At the DFT-r2SCAN level, calcium hafnium oxide (CaHfO$_3$) (space group R$\bar{3}$) shows a Pugh's ductility index (B/G) of 2.17, a compressional wave velocity of 5.91 km/s, a transverse acoustic velocity of 3.16 km/s, an average elastic wave velocity v$_m$ of 3.53 km/s, a Debye temperature of 441 K and a minimum phonon thermal conductivity of 1.2 W/m-K. At the DFT-r2SCAN level, Fe3Pd4Cu (space group I4/mmm) shows an imaginary part of the interband dielectric function at 0.5 eV of 37, an imaginary part of the interband dielectric function at 0.75 eV of 26, an imaginary part of the interband dielectric function at 1 eV of 28, an imaginary part of the interband dielectric function at 1.25 eV of 29, an imaginary part of the interband dielectric function at 1.5 eV of 31 and an imaginary part of the interband dielectric function at 2 eV of 23.